{"formula": "(101) surface of α-cristobalite SiO2 with 4.9 F/nm²", "case": "etch step (*O)SiF3 + F(g) → *O• + SiF4(g) (F• breaking the last Si-O back bond, from the Si side; once the site has reacted with 2 HF), 1.63 nm² cell", "xc": "RPBE//r²SCAN+rVV10", "remark": "r2SCAN+rVV10 missed its lab check on barriers; a barrierless path may exist; semilocal DFT tends to lower or remove radicals' barriers", "activation energy from the adsorbed state [eV]": 0.03, "E_TS relative to the separated reactants [eV]": 0.07, "reverse activation energy from the adsorbed products [eV]": 1.33, "maximum energy climb along the path through desorption, from any state to a later one [eV]": 0.07}
{"formula": "Ge(100)-(2×1) with mixed SH/H termination, one SH and one H on every dimer, all SH on a common side of the row", "case": "etch step (*Ge)2(*GeH)Ge(SH) + HF(g) + HF(g) → (*Ge)2GeF(SH) + *GeH2 + HF(g) (HF breaking the Ge-Ge dimer bond, with a second HF as the proton's relay), at a site where one Ge atom starts bonded to S at 2.26, Ge at 2.45, Ge at 2.46, Ge at 2.50 Å, 1.28 nm² cell", "xc": "RPBE//r²SCAN+rVV10", "remark": "r2SCAN+rVV10 missed its lab check on barriers; the relay never takes the proton", "activation energy from the adsorbed state [eV]": 1.52, "E_TS relative to the separated reactants [eV]": 1.29, "reverse activation energy from the adsorbed products [eV]": 1.22}